Calculated properties

With HSE06 on r2SCAN geometries, we obtain for Zn2SnO4 (P4122) with Mo at 1.5×10²¹ cm⁻³ on 6.25% of Zn sites (neutral dopants periodically arranged on sites with 6-fold oxygen coordination, undoped lattice constants from r2SCAN, SOC omitted) (remark: not checked against measurements) a calculated first moment of the majority-spin Mo d-derived in-gap band, measured from the VBM of 2.02 eV, a calculated bottom of the majority-spin Mo d level in the gap, above the valence band edge of 1.85 eV, a calculated E_top of the majority-spin Mo d gap level − E_VBM of 2.14 eV, an occupancy of the majority-spin in-gap Mo d level of 100 % and a localization on Mo of the majority-spin Mo d level in the gap of 78 %.